Calculated properties

Au (space group Im-3m), (001) surface, 14.9 Å film | PW91 | density of states N(E) averaged over approximately E$_F$ ± 0.2 eV: 0.290 states/eV per atom
CrCTe (space group Pmn2$_1$), (100) slab, thickness t = 6.8 Å | AM05 | density of states N(E) averaged over approximately E$_F$ ± 0.2 eV: 0.295 states/eV per atom | spin polarization near E$_F$: 92.80 % | largest on-site spin moment: 2.237 μB
iron diantimonide (space group Pnnm), (010) slab, thickness t = 16.1 Å | DFT-r2SCAN (remark: doubtful) | density of states N(E) averaged over approximately E$_F$ ± 0.2 eV: 0.313 states/eV per atom
Li$_2$MnCoAs$_2$ (space group P$\bar{4}$m2), (001) slab, thickness t = 12.4 Å | DFT-PBE (remark: doubtful) | density of states N(E) averaged over approximately E$_F$ ± 0.2 eV: 0.552 states/eV per atom | spin polarization near E$_F$: -3.66 % | largest on-site spin moment: 2.468 μB
ZrTaC$_2$ (space group R$\bar{3}$m) | DFT-PBE | density of states N(E) averaged over approximately E$_F$ ± 0.2 eV: 0.279 states/eV per atom | avg. Fermi velocity v$_F$: 7.404 10⁵ m/s
ScV$_2$N$_2$Br (space group P$\bar{6}$m2), (11$\bar{2}$0) slab, thickness t = 7.8 Å | DFT-PBE | density of states N(E) averaged over approximately E$_F$ ± 0.2 eV: 0.786 states/eV per atom
copper monoselenide (space group Pmmn), two-dimensional (2D) nanosheet, N = 3 layers | DFT (LDA) | density of states N(E) averaged over approximately E$_F$ ± 0.2 eV: 0.422 states/eV per atom
Ti$_2$NbN$_3$ (space group I4/mmm), (001) slab, thickness t = 6.5 Å | revPBE | density of states N(E) averaged over approximately E$_F$ ± 0.2 eV: 0.347 states/eV per atom
yttrium hexaboride (space group Pm$\bar{3}$m) | DFT-PBEsol | density of states N(E) averaged over approximately E$_F$ ± 0.2 eV: 0.116 states/eV per atom
ScTaGa$_2$As$_2$ (space group F222), (110) slab, thickness t = 6.6 Å | DFT-PBEsol | density of states N(E) averaged over approximately E$_F$ ± 0.2 eV: 0.373 states/eV per atom
RuNiGe2 (space group P21/m), (001) surface, 12.6 Å film | DFT-PBEsol | density of states N(E) averaged over approximately E$_F$ ± 0.2 eV: 0.403 states/eV per atom
TiW$_2$ (space group Cmmm) | DFT-PBEsol | density of states N(E) averaged over approximately E$_F$ ± 0.2 eV: 0.979 states/eV per atom
titanium monoboride (space group Pnma), (001) slab, thickness t = 6.8 Å | DFT-PBEsol | density of states N(E) averaged over approximately E$_F$ ± 0.2 eV: 0.804 states/eV per atom
Co$_4$Cu (space group Immm) | DFT-PBE | density of states N(E) averaged over approximately E$_F$ ± 0.2 eV: 0.949 states/eV per atom | spin polarization near E$_F$: -67.06 % | largest on-site spin moment: 1.616 μB
L21 VCo$_2$Al, (110) slab, thickness t = 8.0 Å | DFT-r2SCAN (remark: doubtful) | density of states N(E) averaged over approximately E$_F$ ± 0.2 eV: 0.544 states/eV per atom | spin polarization near E$_F$: 8.62 % | largest on-site spin moment: 1.044 μB
Zr$_2$NbCN$_2$ (space group Imm2), (010) slab, thickness t = 4.5 Å | DFT-PBEsol | density of states N(E) averaged over approximately E$_F$ ± 0.2 eV: 0.422 states/eV per atom